NaTlNpCl6 (space group P-31c)
functional: r2SCAN+U
Cl 3p electron count per atom (filled states): 5.4
occupied Cl 3p band centre relative to the VBM: -1.68 eV

Ba6UO8 (space group Fm-3m)
functional: r2SCAN+U
Ba 5p electron count per atom (filled states): 5.8
band center ε_5p − E_F of occupied Ba states: -14.37 eV
U 6d electron count per atom (filled states): 1.6
band center ε_6d − E_F of occupied U states: -5.58 eV
U 5f electron count per atom (filled states): 2.6
band center ε_5f − E_F of occupied U states: -3.25 eV

BaCu3 (space group Pmmn)
functional: DFT-r2SCAN
Ba 5p electron count per atom (filled states): 6.0
band center ε_5p − E_F of occupied Ba states: -14.16 eV
Cu 3d electron count per atom (filled states): 9.8
band center ε_3d − E_F of occupied Cu states: -3.03 eV

W2Ni8Pt (space group C2/m)
functional: DFT-r2SCAN
W 5d electron count per atom (filled states): 5.0
band center ε_5d − E_F of occupied W states: -3.66 eV
Ni 3d electron count per atom (filled states): 8.8
band center ε_3d − E_F of occupied Ni states: -2.08 eV
Pt 5d electron count per atom (filled states): 8.9
band center ε_5d − E_F of occupied Pt states: -4.76 eV

Ta6RhSb (space group Pm-3)
functional: DFT-r2SCAN
Ta 5d electron count per atom (filled states): 4.1
band center ε_5d − E_F of occupied Ta states: -2.39 eV
Rh 4d electron count per atom (filled states): 8.1
band center ε_4d − E_F of occupied Rh states: -3.27 eV
Sb 5s electron count per atom (filled states): 1.4
band center ε_5s − E_F of occupied Sb states: -11.32 eV

MgTiZn4 (space group Pmmm)
functional: DFT-r2SCAN
Ti 3d electron count per atom (filled states): 3.3
band center ε_3d − E_F of occupied Ti states: -1.56 eV
Zn 3d electron count per atom (filled states): 10
band center ε_3d − E_F of occupied Zn states: -7.71 eV

Mg3GaSn2 (space group Cmmm)
functional: DFT-r2SCAN
Ga 4s electron count per atom (filled states): 1.6
band center ε_4s − E_F of occupied Ga states: -5.67 eV
Ga 4p electron count per atom (filled states): 2.6
band center ε_4p − E_F of occupied Ga states: -3.24 eV
Sn 5s electron count per atom (filled states): 1.7
band center ε_5s − E_F of occupied Sn states: -7.20 eV

Ca3CoO6 (space group C2)
functional: r2SCAN+U
Co 3d electron count per atom (filled states): 6.8
occupied Co 3d band centre relative to the VBM: -4.59 eV
O 2p electron count per atom (filled states): 5.0
occupied O 2p band centre relative to the VBM: -2.09 eV

Sr2ZnAs2 (space group P-6m2)
functional: r2SCAN+rVV10
Zn 3d electron count per atom (filled states): 10
band center ε_3d − E_F of occupied Zn states: -8.42 eV
As 4s electron count per atom (filled states): 1.8
band center ε_4s − E_F of occupied As states: -10.28 eV
As 4p electron count per atom (filled states): 4.8
band center ε_4p − E_F of occupied As states: -2.04 eV

MnTi4(PO4)6 (space group R-3)
functional: r2SCAN+U
Mn 3d electron count per atom (filled states): 5.1
occupied Mn 3d band centre relative to the VBM: -1.96 eV
Ti 3d electron count per atom (filled states): 1.9
occupied Ti 3d band centre relative to the VBM: -4.15 eV
P 3p electron count per atom (filled states): 1.0
occupied P 3p band centre relative to the VBM: -5.43 eV

Ni12RhGe3 (space group P4/mmm)
functional: DFT-r2SCAN
Ni 3d electron count per atom (filled states): 8.8
band center ε_3d − E_F of occupied Ni states: -2.16 eV
Rh 4d electron count per atom (filled states): 8.3
band center ε_4d − E_F of occupied Rh states: -3.31 eV
Ge 4s electron count per atom (filled states): 1.5
band center ε_4s − E_F of occupied Ge states: -9.92 eV

TiV6Mo3 (space group P21/m)
functional: DFT-r2SCAN
Ti 3d electron count per atom (filled states): 2.9
band center ε_3d − E_F of occupied Ti states: -1.32 eV
V 3d electron count per atom (filled states): 3.9
band center ε_3d − E_F of occupied V states: -1.47 eV
Mo 4d electron count per atom (filled states): 5.4
band center ε_4d − E_F of occupied Mo states: -2.18 eV